CuSe in F-43m by phonons alone in PBEsol, at 300 K → electron MFP at 300 K 4.9 nm
RbBe2Sb2 in I4/mmm by phonons alone in PBEsol, at 300 K → electron MFP at 300 K 8.1 nm
Tl2TaNbSe4 in P-6m2 by phonons alone in PBEsol, at 300 K → electron MFP at 300 K 8.6 nm
CaNiZnGe2 in I-4m2 by phonons alone in PBEsol, at 300 K → electron MFP at 300 K 8.1 nm
NbS (niobium(II) sulfide) in P-6m2 by phonons alone in PBEsol, at 300 K → electron MFP at 300 K 5.2 nm
B2 ruthenium monoaluminide by phonons alone in PBEsol, at 300 K → electron MFP at 300 K 8.9 nm
Zr6N in R-3 by phonons alone in PBEsol, at 300 K → electron MFP at 300 K 3.4 nm
ReBe4Si in F-43m by phonons alone in PBEsol, at 300 K → electron MFP at 300 K 5.3 nm
D022 tantalum trialuminide by phonons alone in r²SCAN, at 300 K → electron MFP at 300 K 34.9 nm
ScNiGa5 in P4/mmm by phonons alone in PBEsol, at 300 K → electron MFP at 300 K 9.0 nm
YbCu2Si2 in I4/mmm by phonons alone in PBEsol, at 300 K → electron MFP at 300 K 15.9 nm
Mg2IrH2 in I4/mmm by phonons alone in r²SCAN, at 300 K → electron MFP at 300 K 8.8 nm
Pt2In3 in P-3m1 by phonons alone in PBEsol, at 300 K → electron MFP at 300 K 19.1 nm
V6RhGa in Pm-3 by phonons alone in r²SCAN, at 300 K → electron MFP at 300 K 1.7 nm
TiNbAu in P4/nmm by phonons alone in PBEsol, at 300 K → electron MFP at 300 K 4.0 nm
Os2AlSi in Fm-3m by phonons alone in PBEsol, at 300 K → electron MFP at 300 K 10.7 nm
LiMg3In2 in P-62m by phonons alone in PBEsol, at 300 K → electron MFP at 300 K 9.2 nm
ZrNiP in P63/mmc by phonons alone in PBEsol, at 300 K → electron MFP at 300 K 3.8 nm
Zr6CuBi2 in P-62m by phonons alone in PBEsol, at 300 K → electron MFP at 300 K 3.2 nm
Ti2RuOs in Fm-3m by phonons alone in PBEsol, at 300 K → electron MFP at 300 K 44.4 nm
ZrRu3C in Pm-3m by phonons alone in PBEsol, at 300 K → electron MFP at 300 K 21.3 nm
Sr3CaPt2 in P-4m2 by phonons alone in PBEsol, at 300 K → electron MFP at 300 K 48.0 nm
Ba2Ag3Cd in Imm2 by phonons alone in PBEsol, at 300 K → electron MFP at 300 K 5.7 nm
ScPtZn in Cmcm by phonons alone in PBEsol, at 300 K → electron MFP at 300 K 9.8 nm